Compound  Symmetry  System  Theory  Remark  Result
Zr$_{3}$Al (0001)  #194  slab thickness = 7.5 Å  rSCAN  -  D(E) averaged from about 0.2 eV below to about 0.2 eV above E$_{F}$ 1.651 states/eV per atom
Ba$_{2}$AlAs  -  film, in (010) orientation,, ~8 Å thick, indexed on the ordered crystal's axes, outermost Al replaced by Sn  revPBE+D3(BJ)  -  D(E) averaged from about 0.2 eV below to about 0.2 eV above E$_{F}$ 0.849 states/eV per atom
CoNiGe$_{2}$ (010)  #26  slab thickness = 17.8 Å  GGA-PBE  -  D(E) averaged from about 0.2 eV below to about 0.2 eV above E$_{F}$ 0.390 states/eV per atom
WTiIr2O8  Immm  (010) surface, 9.7 Å film  r²SCAN  -  D(E) averaged from about 0.2 eV below to about 0.2 eV above E$_{F}$ 0.650 states/eV per atom
ScIrSi3  I4mm  -  GGA-PBEsol  -  D(E) averaged from about 0.2 eV below to about 0.2 eV above E$_{F}$ 0.322 states/eV per atom
TiTaO$_{4}$  #119  -  GGA-PBE  -  D(E) averaged from about 0.2 eV below to about 0.2 eV above E$_{F}$ 0.687 states/eV per atom; spin polarisation in the vicinity of the Fermi level 88.38 %; largest single-site spin moment (m$_{max}$) 0.582 Bohr magnetons
HfCoSi  F-43m  (110) surface, 6.1 Å film  r²SCAN+rVV10  -  D(E) averaged from about 0.2 eV below to about 0.2 eV above E$_{F}$ 0.713 states/eV per atom; spin polarisation in the vicinity of the Fermi level 5.05 %; largest single-site spin moment (m$_{max}$) 0.126 Bohr magnetons
ordered InP$_{0.5}$Sb$_{0.5}$ (11-20)  #166  slab thickness = 3.9 Å  GGA-PBEsol  doubtful  D(E) averaged from about 0.2 eV below to about 0.2 eV above E$_{F}$ 0.309 states/eV per atom